Computed values

amorphous Al2O3 with 7.2 OH per nm², surface O atom (bonded to H, and to C of the adsorbate; donating an H bond to O; 1.1 Å below the adsorbate-free surface's top heavy atom) beside reacted C2H2 (turned into C2H3O (with OH from the slab, on Al)), coverage 0.90 per nm² by PBEsol ΔSCF on r2SCAN+rVV10 geometries (remark: one small patch, and a learned potential made the glass; the surface is metastable, as it has a lower form; other products may be lower) → core-level O 1s binding energy (from the vacuum level of the adsorbate-free surface, calibrated to one measured line) 537.84 eV, core-level O 1s binding-energy shift (relative to the substrate's own line) 1.80 eV
SiO2 (amorphous, Si-CH3 coverage 4.1 nm⁻²), surface O atom (bonded to 2 Si, and to Hf of the adsorbate; 2.4 Å below the adsorbate-free surface's top heavy atom) beside intact adsorbed Hf(OMe)4, surface coverage 0.69 nm⁻² by HSE06 ΔSCF on r2SCAN+rVV10 geometries (remark: its lab check passed, but had no case like this; one small patch, and a learned potential made the glass) → core-level O 1s binding energy (from the vacuum level of the adsorbate-free surface, calibrated to one measured line) 537.23 eV, core-level O 1s binding-energy shift (relative to the substrate's own line) -0.04 eV
hydroxylated monoclinic HfO2(-111) surface (2.3 terminal OH/nm², 2.3 bridging OH/nm²), surface O atom (bonded to H and Hf, and to Hf of the adsorbate; donating an H bond to I; 0.1 Å above the adsorbate-free surface's top heavy atom) beside the adsorbed product of the step O-H* + HfI4 → O-HfI3* + HI, surface coverage 0.76 nm⁻² by HSE06 ΔSCF on r2SCAN+rVV10 geometries (remark: its lab check passed, but had no case like this; the product may have lower forms) → core-level O 1s binding energy (from the vacuum level of the adsorbate-free surface, calibrated to one measured line) 536.74 eV, core-level O 1s binding-energy shift (relative to the substrate's own line) 1.54 eV